According to r2SCAN+rVV10, K2AgGeBr6 (P2_1/c, No. 14) has a formation energy of -1.1 eV/atom.
According to r2SCAN, La4Ag2Au3 (C2/m, No. 12) has an electrons per atom (filled shells, Au 5d) of 9.5 and a band centre from the Fermi level (filled shells, Au 5d) of -4.94 eV.
At the r2SCAN level, Ba2Pd4SnGe3 (P-4m2, No. 115) shows a unscreened plasma energy of free electrons of 4.25 eV, a least unscreened plasma energy over polarisations of 2.58 eV, a lowest plasmon of 12.04 eV, a plasmonic quality −ε1/ε2 at 633 nm of 0.89, a sunlight absorbed by an opaque piece of 36 % and a daylight through a 10 nm film of 43 %.
At the r2SCAN level, Mg4Pt15In (P4/mmm) shows a plasma frequency of 5.05 eV, a rms Fermi velocity of 4.06 ×10⁵ m/s, a resistivity times mean free path of 8.98 ×10⁻¹⁶ Ω m², a lowest plasma frequency of 4.11 eV, a highest plasma frequency of 5.46 eV and a resistivity times mean free path along best axis of 7.68 ×10⁻¹⁶ Ω m².
At the r2SCAN level, Zr10Sn3Sb3 (P-62m, No. 189) shows a nearest neighbours (Zr–Zr) of 2.88 Å, a nearest neighbours (Zr–Sn) of 2.90 Å and a nearest neighbours (Zr–Sb) of 2.91 Å.
At the r2SCAN level, BaSr3Mg8 (R3m, No. 160) shows an interband ε2 (0.5 eV) of 77, an interband ε2 (0.75 eV) of 55, an interband ε2 (1 eV) of 41, an interband ε2 (1.25 eV) of 20, an interband ε2 (1.5 eV) of 15 and an interband ε2 (2 eV) of 6.2.
At the r2SCAN+rVV10 level, InGa2Cl7 (Pna21) shows an energy above hull of 0.0 meV/atom, a cohesive energy of 3.14 eV/atom and a density of 3.08 g/cm³.
According to r2SCAN+U, MgCoTeO6 (P312, No. 149) has a volume of 11 Å³/atom.
According to r2SCAN, Ti3Ni4Ge2Si2 (Immm, No. 71) has a mean Bader basin volume (Ti) of 10.3 Å³, a mean Bader basin volume (Ni) of 12.7 Å³, a mean Bader basin volume (Ge) of 18.9 Å³ and a mean Bader basin volume (Si) of 12.8 Å³.
At the r2SCAN level, Y3Mg3RhGa2 (P-62m) shows a shear modulus of 38.3 GPa, a Young's modulus of 96.9 GPa, a Poisson ratio of 0.27, a density of 4.88 g/cm³, a hydrostatic bulk modulus of 69.4 GPa and a universal anisotropy index of 0.65.
At the r2SCAN+rVV10 level, C2H5ClCuO4 (P2_1/c, No. 14) shows a magnetisation of 0.090 T.
According to r2SCAN, Heusler Ru2TaGa (Fm-3m, No. 225) has a bulk modulus of 263 GPa.
At the r2SCAN level, Zn2Fe2OTe3 (P-4m2) shows a gap slope with pressure of -23.7 meV/GPa, a calculated gap slope with log volume of 1.40 eV, a calculated least direct gap slope with log volume of 1.77 eV, a log moment slope with log volume of 0.40 and a hydrostatic bulk modulus of 59.1 GPa.
According to r2SCAN+rVV10, La4SbSeS2 (P2/m, No. 10) has a wavelength (dip in reflectance) of 640 nm and a reflectance (dip in reflectance) of 15 %.
At the r2SCAN level, ScPt9Ga2 (P4/mmm, No. 123) shows a formation energy of -0.7 eV/atom.
At the r2SCAN level, NbW (P4/nmm, No. 129) shows a calculated band gap with spin-orbit coupling of 0.00 eV.